First-principles data

With DFT (r2SCAN), we obtain for Ag2BiO3 (Pnna) a real relative permittivity (n² − k²) at 633 nm of 4.5 and an imaginary part of the relative permittivity at 633 nm of 3.5.

Calculations on strontium gallium tantalate (Sr2GaTaO6) (I4/m) with DFT (r2SCAN) yield a mass per unit volume of 7.07 g cm⁻³.

Calculations on Ag2PS5 (Cm) with r2SCAN+rVV10 yield an occupation n_4d per Ag atom of 9.7, a centre of gravity of the occupied Ag 4d states with respect to the Fermi energy of -3.98 eV, an occupation n_3p per P atom of 2.8, an occupation n_3p per S atom of 4.4 and a centre of gravity of the occupied S 3p states with respect to the Fermi energy of -3.63 eV.

With DFT (r2SCAN), we obtain for Ti3C2Sb (P63/mmc) an average atomic basin volume of titanium from Bader analysis of 9.0 Å3, an average atomic basin volume of carbon from Bader analysis of 13.5 Å3 and an average atomic basin volume of antimony from Bader analysis of 25.4 Å3.

Calculations on Mg4Ag4Ga3 (C2/m) with DFT (r2SCAN) yield a real relative permittivity (n² − k²) at 633 nm of -13 and an imaginary part of the relative permittivity at 633 nm of 32.

With DFT (r2SCAN), we obtain for Rh2Pd5Pt5 (C2/m) a smallest rhodium–rhodium separation d_min of 2.69 Å, a shortest Rh–Pt distance of 2.70 Å, a shortest Rh–Pd distance of 2.71 Å, a smallest platinum–platinum separation d_min of 2.73 Å and a shortest Pd–Pt distance of 2.75 Å.

With r2SCAN shifted to the HSE06 gap, we obtain for Ca5TiSn4(BO3)10 (P-1) a direct optical absorption onset E_onset at 1 μm⁻¹ of 5.05 eV, a calculated excess of the optical onset over the energy gap of 0.05 eV, a direct optical absorption onset E_onset at 10 μm⁻¹ of 5.15 eV, an α_dir(589 nm) of 0.00 per μm and a limiting efficiency of a 0.5-micrometre-thick solar cell based on the direct absorption spectrum of 0.0 %.

Calculations on LaRhIn (C2/m) with DFT (r2SCAN) yield a mean Bader charge on lanthanum atoms of 1.36 e, a mean Bader charge on rhodium atoms of -1.11 e and a mean Bader charge on indium atoms of -0.25 e.

With DFT (r2SCAN), we obtain for CoIrAl2 (Fm-3m) a magnetic moment of 0.00 μB/atom.

With hybrid DFT (HSE06), we obtain for paracostibite (cobalt sulfoantimonide) a calculated E_gap of 1.31 eV. In experiments on it, the band gap is 0.69 eV (undoped, from high-temperature resistivity, Arrhenius fit of resistivity).

With hybrid DFT (HSE06), we obtain for 9R-barium manganese trioxide a magnitude of the largest Mn magnetic moment within atomic spheres of 2.61 μ_B. In the lab, BaMnO3 (hexagonal, P63/mmc) shows an ordered moment of 3 μB (for Mn, 1.8 K).

Calculations on LaPd7As2 (I4/mmm) with DFT (r2SCAN) yield an ε″ (interband, 0.5 eV) of 36, an ε″ (interband, 0.75 eV) of 30, an ε″ (interband, 1 eV) of 23, an ε″ (interband, 1.25 eV) of 16, an ε″ (interband, 1.5 eV) of 15 and an ε″ (interband, 2 eV) of 17.